fifth transition state in the aqueous oxidation of the Ge-Si bond of GeH(OH)2-SiH3 (a cluster model of SiGe) by H2O2 with HF, 3 further explicit waters, etchant at 1 mol/L, its parts already together, multistep oxidation; at this point: Ge-O forms, O-O breaks and 3 H transfers by B3LYP-D4/C-PCM => Ge-Si distance (bond to the leaving group) 3.123 Å, magnitude of the imaginary frequency 464 cm-1, Ge-O distance (forming bond) 2.328 Å, angle between the forming bond and the bond to the leaving group 33 degrees
first transition state in the aqueous oxidation of the Ge-Si bond of GeH(OH)2-SiH3 (a cluster model of SiGe) by H2O2 with HCl, 3 further explicit waters, etchant at 1 mol/L, its parts already together, multistep oxidation; at this point: Si-O forms and 2 H transfers by B3LYP-D4/C-PCM => Ge-Si distance (bond to the leaving group) 2.570 Å, magnitude of the imaginary frequency 435 cm-1